Computed values

Formula, System, Method, Remark, Result
interstitial O near the Al₂O₃/Ge(001) interface, "1.5 Å into the Ge from interface 2, the lower (001) face of Ge against Al2O3, bonded to 2 Ge at charge 0, bonded to 1 Al + 2 Ge at charge -2", TASK, one site in one model; shallow levels aren't counted, stable charge across the gap of Ge 0.00 e
F at the (10-13)[1-210] symmetric tilt grain boundary in hcp Ru, "substituting for Ru, 2.25 solute atoms per nm²", PBEsol + Landauer transport, the same calculation in r2SCAN missed its lab check on pure metals' clean boundaries; may not be converged, specific resistance added to the clean boundary's 0.172 fΩ m²; specific resistance 0.492 fΩ m²; mean electron reflection probability 46.2 %; Landauer conductance per area 0.9392 ×10¹⁵ S/m²
amorphous indium gallium zinc oxide with an atomic ratio of In:Ga:Zn = 3:2:1, "O atom (bonded to 2 In and 1 Ga; 1.83 Å from the defect) at interstitial H (charge -1; as a hydroxyl; nearest metals In at 2.4 Å, Zn at 2.4 Å, In at 2.5 Å, Ga at 2.6 Å and In at 3.1 Å)", HSE06 on r2SCAN geometries, "such values missed their lab check; a learned potential made the glass; metals trap two of the electrons, and in HSE06 such forms are almost never as stable as charge +1", quadrupole coupling C_Q of ¹⁷O 5.22 MHz
"Zn₂SnO₄ (P₄₁₂₂):Cl_O 3.12%, 1.5×10²¹ cm⁻³", "periodic array of neutral dopants, site beside 3 Zn and 1 Sn, at the undoped r2SCAN lattice, site symmetry 1, no spin-orbit coupling", LAK on r2SCAN geometries, not checked against measurements, number of free electrons per dopant 1